When CaCuSb$_{2}$ [P4/nmm, tetragonal] is calculated with r²SCAN, the colour CIELAB (L*) is 73, the colour CIELAB (a*) is 10, the colour CIELAB (b*) is 26 and the colour CIELAB (C*) is 28.